DFT results

DFT-r2SCAN gives ordered Ti0.5Zr0.5O2 (R-3m, rhombohedral) (at 20 gigapascals) a mh* (harmonic average over directions) of 0.732 m₀.
DFT-PBEsol predicts that MgZnSn2O6 (R3, rhombohedral) has a mh* (harmonic average over directions) of 2.131 m₀.
DFT-r2SCAN gives ScCu2InO4 (C2/m, monoclinic) (remark: doubtful) a mh* (harmonic average over directions) of 3.533 m₀.
PBE+D3(BJ) gives AgBiCl4 (C2/m) (remark: doubtful) a mh* (harmonic average over directions) of 1.979 m₀.
DFT-r2SCAN predicts that Pb2HfTiO6 (Fm-3m) (-1% biaxial strain in the (001) plane) has a mh* (harmonic average over directions) of 0.461 m₀, a strain-induced change in total energy of 3.320 meV atom⁻¹ and a ⟨σ∥⟩ (tension positive) of -3.897 GPa.
revPBE predicts that Zr2TiSiO8 (I-4m2) has a mh* (harmonic average over directions) of 3.831 m₀.
DFT-PBE gives Li2Mg2NP (R3m) a mh* (harmonic average over directions) of 0.381 m₀.
DFT-PBE predicts that monoclinic lithium metatitanate ((100)-plane biaxial strain: +2%, cell clamped out of plane) (remark: doubtful) has a mh* (harmonic average over directions) of 1.226 m₀.
DFT-PBE predicts that Sr2ZnTeO6 (C2/m, monoclinic) (remark: doubtful) has a mh* (harmonic average over directions) of 1.865 m₀.
DFT-PBEsol gives La2Zr2O7 (Fd-3m) (-1.6% uniaxial strain along [001]) a mh* (harmonic average over directions) of 0.805 m₀, a strain-induced change in total energy of 2.548 meV atom⁻¹ and a uniaxial stress (tension positive) of -3.410 GPa.
rev-vdW-DF2 predicts that orthorhombic SiSe2 (Ibam) has a mh* (harmonic average over directions) of 1.263 m₀.
optB88-vdW predicts that B2NP (R3m, rhombohedral) has a mh* (harmonic average over directions) of 0.323 m₀.
DFT-r2SCAN gives B3N2P (Imm2, orthorhombic) (remark: doubtful) a mh* (harmonic average over directions) of 0.354 m₀.
DFT-PBEsol gives w-boron nitride (P63mc, hexagonal) (ε_[1-100] = +2.4%, uniaxial) a mh* (harmonic average over directions) of 0.689 m₀.
DFT-r2SCAN gives Sn2CO6 (C2, monoclinic) (remark: doubtful) a mh* (harmonic average over directions) of 3.900 m₀.
PBE+D3 predicts that InGaO3 (R3c, rhombohedral) (ε_[0001] = +4.5%, uniaxial) (remark: doubtful) has a mh* (harmonic average over directions) of 1.396 m₀.
DFT (LDA) predicts that Ga3P2As (P3m1) (+1.5% shear strain between [11-20] and [0001]) has a mh* (harmonic average over directions) of 0.158 m₀, a strain-induced change in total energy of 0.671 meV atom⁻¹ and a shear stress τ of 0.699 GPa.
r2SCAN+SOC gives BaSrHfSnO6 (Pmmm, orthorhombic) (ε_[010] = -0.8%, uniaxial) (remark: doubtful) a mh* (harmonic average over directions) of 1.201 m₀.
DFT-PBE gives Ta2NbPO10 (Pmm2, orthorhombic) (remark: doubtful) a mh* (harmonic average over directions) of 2.525 m₀.
DFT-r2SCAN predicts that GeSi2O6 (C2) (+1% biaxial strain in the (001) plane) (remark: doubtful) has a mh* (harmonic average over directions) of 3.242 m₀.
DFT (LDA) predicts that ordered GeS0.2Te0.8 (Cm, monoclinic) has a mh* (harmonic average over directions) of 0.337 m₀.
DFT-PBEsol gives LiGaHf2O6 (Pmm2, orthorhombic) (constrained to the LiInHf2O6 lattice) (remark: doubtful) a mh* (harmonic average over directions) of 6.438 m₀.
LAK gives K3InCl6 (Fm-3m, cubic) (remark: doubtful) a mh* (harmonic average over directions) of 2.158 m₀.
DFT-PBEsol gives rhombohedral lanthanum gallate (R-3c, rhombohedral) ((0001)-plane biaxial strain: +1.5%, cell clamped out of plane) (remark: doubtful) a mh* (harmonic average over directions) of 1.311 m₀.